Formula	Symmetry	Case	Theory	Result
RuK₂ONBr₅	Pnma, No. 62	neutral vacancy on the Ru sublattice, Ru-rich	r2SCAN+rVV10	defect formation energy 4.36 eV
spinel cadmium indate	Fd3̄m, No. 227	-	r2SCAN+rVV10	magnetic moment per atom 0.00 μB per atom
Al₇InLuLa₇O₂₄	P1, No. 1	-	r2SCAN	ΔEf -3.47 eV per atom
Cu₉BaGe₄	I4/mcm, No. 140	(1 1 4) surface plane	r2SCAN	surface energy γ 1.15 J/m^2